Simulation summary

formula  functional  reactant Y-N distance to the leaving group [angstrom]  total Mayer-Wiberg bond order to the leaving ligand  k_rel (relaxed force constant) of the bond undergoing dissociation [N/m]  q_Bader(LG), reactant (LG = leaving group) [e]  De to unrelaxed fragments [kJ/mol]
gas-phase reaction YCp2(NiPr2) → YCp2 + NiPr2  PBE0-D3(BJ)  2.183  0.79  195  -0.70  364
gas-phase reaction YCl2(NHtBu) → YCl2 + NHtBu  PBE0-D3(BJ)  2.097  1.06  256  -0.62  399